crystal & symmetry & system & theory & remark & result \\
\hline
amorphous In-Ga oxide (In:Ga = 1:2) & - & In atom (bonded to 7 O; to 5 O without the defect; 2.57 Å from the defect) at interstitial H (charge +1; as a hydroxyl; nearest metals Ga at 2.4 Å, In at 2.6 Å, In at 2.7 Å, In at 2.9 Å and Ga at 3.1 Å) & HSE06 on r2SCAN geometries & such values missed their lab check, which had only other elements; a learned potential made the glass & quadrupole coupling C_Q of ¹¹⁵In 173 MHz \\
beryllium- and titanium-codoped wurtzite AlN, with 4.17% and 4.17% of cation sites occupied, respectively & - & fully relaxed, one Al$_{44}$Be$_{2}$Ti$_{2}$N$_{48}$ SQS, uniform switching through the layered hexagonal (P6_3/mmc) structure & HSE06 on r2SCAN+rVV10 geometries & not checked against measurements & switching barrier 194.2 meV per formula unit \\
Sr/W co-doped tetragonal HfO$_{2}$ (P42/nmc) with 3.12% Sr and 3.12% W on the cation sites & - & relaxed lattice parameters and positions (zero stress), one Hf$_{30}$SrWO$_{64}$ SQS, no configurational averaging & DFT-PBEsol & not checked against measurements; the tetragonal cell is distorted, and is tetragonal only on average & mean optical permittivity 5.18 \\
hydroxylated (0001) surface of hexagonal La$_{2}$O$_{3}$ with 10.0 OH groups per nm² & - & reaction O-Ta(NtBu)(NEt2)2* + H2O → O-Ta(NtBu)(NEt2)(OH)* + HNEt2 (co-reactant's ligand exchange; following O-H* + Ta(NtBu)(NEt2)3 → O-Ta(NtBu)(NEt2)2* + HNEt2; the grafted Ta is bonded to one O and one OH of the surface), 1.20 nm² slab cell & r2SCAN+rVV10 & not checked against measurements & adsorption energy before reaction (negative if bound) -0.85 eV; reaction energy (from the separated reactants to the separated products) -0.45 eV; reaction energy (from the separated reactants to the separated products, at the best site found) -0.59 eV; reaction energy (from the separated reactants to the adsorbed products, before desorption) -0.96 eV; desorption energy of the gaseous product 0.52 eV \\
O vacancy with added F near the SiO$_{2}$/Si(001) interface (model 3) & - & located in Si, interface 1 at a distance of 0.3 Å & DFT-HSE06 & one site in one model; this method missed its lab check & transition level above valence band of Si (+1/-1) 0.96 eV \\
beta-silicon nitride & - & As dopant on a N site, 6h N site, charge -2, As relaxed off-centre, no free-carrier scattering, 1×10²⁰ cm⁻³, direction-averaged & r2SCAN + T-matrix and Boltzmann transport & this method missed its lab check on dopants that give free carriers; the defect's scattering is probably a little low; may not be converged in the phonon mesh; this method makes the pure crystal's conductivity far too high & added thermal resistivity at 300 K 11 m K/kW \\
HfB$_{2}$ (hafnium diboride) & P6/mmm & F bound to the B vacancy, F adjacent to 3 Hf and 4 B & DFT-r2SCAN & not checked against measurements & binding energy of interstitial F to the vacancy (positive if they attract, without zero-point energy) 3.24 eV; binding energy of interstitial F to the vacancy (positive if they attract, with zero-point energy) 3.25 eV \\
surface reaction SiH$_{2}$I$_{2}$(ads) → SiH$_{2}$I(ads) + I(ads) on Ni/Si-terminated NiSi(111) initially covered with PF$_{3}$ at 2.6 per nm² & - & simulation cell of 1.16 nm² in the surface plane & harmonic transition-state theory on RPBE//rev-vdW-DF2 & the layer rearranges into a higher form than its reference, and a lower one may exist & log10 of the backward rate constant in s⁻¹ (300 °C, per site at unit coverages) -1.4 \\
Zn_Hf near the a-HfO$_{2}$/a-In$_{3}$GaZn$_{2}$O$_{8}$ interface & - & 2.5 Å deep in the a-HfO$_{2}$ layer measured from interface 2, bonded to 7 O & DFT-HSE06 & one site in one model; includes a wider rearrangement of the stack; involves a charge at which the stack's own anions bond to each other; this method missed its lab check; includes rebonding & mass-weighted displacement ΔQ between the charge states (0/-2) 13.1 amu^½ Å \\
H_i near the Si$_{3}$N$_{4}$/GaN interface, both polar faces of GaN & - & a-Si$_{3}$N$_{4}$ on Ga-face GaN(0001), interface 1, 2.7 Å into the a-Si$_{3}$N$_{4}$, 1 N neighbours for q = +2, 1 Si for q = -1 & DFT-HSE06 & one site in one model; its depth differs with its charge & net spin moment (charge state -1) 0.00 μB; length of the H atom's shortest bond, to Si (charge state -1) 1.424 Å; intrinsic atomic orbital (IAO) charge of the H atom (charge state -1) -0.08 e \\
near-interface trivalent germanium (two Ge back bonds, one O back bond), HfO$_{2}$ on Ge(001) & - & 0.4 Å into the Ge from interface 2, the lower (001) face of Ge against HfO2, total charge 0, reaction: Ge• + H2O → Ge-OH + H & LC-ωPBE & one path at one site in one model; the released atom ends up bonded, not free; may include a change elsewhere in the stack; the climb out of an intermediate well exceeds this barrier; more than one step, with one saddle converged; not checked against measurements & reverse barrier 0.47 eV \\
ordered Hf$_{0.5}$Zr$_{0.5}$O$_{2}$ & Pc & complex formed by a W dopant on a Hf site and a Mg dopant on a Hf site, polar orthorhombic phase, Hf and Zr in alternate (001) planes, charge 0, atom: W with 7 O at 1.79 to 2.22 Å, part of the defect & r2SCAN ΔSCF & such values missed their lab check, which had only other elements & core-level W 4f binding-energy shift (relative to W on Hf's site at charge +2) -0.38 eV; initial-state part of the W 4f shift (relative to W on Hf's site at charge +2) -0.43 eV; final-state (screening) part of the W 4f shift (relative to W on Hf's site at charge +2) 0.05 eV \\